DFT results

Within DFT (PBEsol), Ge6SnSi3C6 [Pm] (remark: doubtful: the gap is so narrow that the bands may be inverted) is found to have a conduction-band effective mass of 0.22 m_0.
Within r2SCAN+D3(BJ), tetragonal Rb2NbO3F [I4mm] (remark: doubtful) is found to have a conduction-band effective mass of 0.46 m_0.
Within TASK, HfTiZrS3Se3 [R3] is found to have a conduction-band effective mass of 0.72 m_0.
Within r2SCAN+D3(BJ), monoclinic Sn3S4Se2 [C2/m] (remark: doubtful) is found to have a conduction-band effective mass of 0.39 m_0.
Mg3ZnCd6S2Te8 [P1] was studied in DFT (r2SCAN), where its conduction-band effective mass equals 0.14 m_0.
Within DFT (r2SCAN), MgLaNO [Pca21] (remark: doubtful) is found to have a conduction-band effective mass of 1.17 m_0.
Within DFT (LDA), Pb3ZnSSe3 [Amm2] (remark: doubtful: the gap is so narrow that the bands may be inverted) is found to have a conduction-band effective mass of 0.14 m_0.
tetragonal Ba4SnF10 [I4/m] was studied in DFT (PBEsol), where its conduction-band effective mass equals 1.17 m_0.
Within HISS, a two-dimensional (2D) nanosheet of hexagonal PbO [P6_3mc] (2L) is found to have a conduction-band effective mass of 0.57 m_0.
A two-dimensional (2D) nanosheet of rhombohedral CdAt2 [R-3m] (4L) was studied in PBEsol+D3, where its conduction-band effective mass equals 0.13 m_0.
InGa5TeSe5 [Cm] was studied in r2SCAN+D3(BJ), where its conduction-band effective mass equals 0.14 m_0.
A two-dimensional (2D) nanosheet of orthorhombic ordered GeS0.5Se0.5 [Pmc2_1] (3L) was studied in rev-vdW-DF2 (remark: doubtful), where its conduction-band effective mass equals 1.76 m_0.
monoclinic Mg2Sn2GeO8 [C2/m] was studied in r2SCAN+rVV10, where its conduction-band effective mass equals 0.32 m_0.
Within DFT (PBEsol), trigonal Rb2LiCrBr6 [P-3m1] (remark: doubtful) is found to have a conduction-band effective mass of 1.32 m_0.
Within DFT (r2SCAN), Cd2Hg2ZnSe3S2 [Cm] is found to have a conduction-band effective mass of 0.06 m_0.
A two-dimensional (2D) nanosheet of trigonal Hf2ZrS3Se3 [P31m] (2L) was studied in DFT (r2SCAN), where its conduction-band effective mass equals 0.44 m_0.